Li2C2 [Immm] | r²SCAN+rVV10 | density 1.36 g/cm³ | energy above competing phases 20 meV/atom | cohesive energy 4.73 eV/atom [measured: density 1.31 g/cm³ (orthorhombic, X-ray)]